DFT results

PBE predicts that the (111) surface of Ca2OsH6 [Fm-3m] (12.4 Å film) (remark: doubtful: it includes the strain energy of another functional's geometry) has a surface energy per unit area of 0.5 J m-2.
HSE06@PBE predicts that the (11-20) surface of Sn2GeSeTe2 [P3m1] (8.5 Å film) has a computed smallest direct gap of 1.016 eV.
PBE predicts that the (001) surface plane of W2C [Pbcn] (10.4 Å thick layer) has a workfunction of 3.9 eV. As measured, W2C (phase not stated) has a work function of 4.58 eV (thermionic emission).
PBEsol gives a zinc dopant on a gallium site (Zn_Ga) in ScGaCu2O4 [P-3m1] (1 out of 4) a substitution energy of 1.7 eV.
SCAN gives the (11-20) surface of wurtzite CdTe [P63mc] (13.8 Å film) (remark: doubtful: it includes the strain energy of another functional's geometry) a surface energy per unit area of 0.2 J m-2.
LDA gives a tungsten dopant on a molybdenum site (W_Mo) (next to 5 Ge and 4 Si) in MoGeSi [Pmn2_1] (12.5% W doping) a N(E) within ~0.4 eV of E_F of 0.126 states/eV per atom.
PBE predicts that a phosphorus dopant on a carbon site (P_C) in Ti2C [C2/m] (1 out of 12) has an a-axis length of 5.399 Å, a cell length b of 3.115 Å, a c lattice constant of 5.155 Å, a doped-site bond distance d_avg, averaged over the 6 nearest neighbours of 2.326 Å and a change in average atomic volume of 2.234 %.
PBE gives an atomically thin sheet of ScGe2SbSe5 (remark: doubtful) an E_vac − E_VBM of 6.2 eV.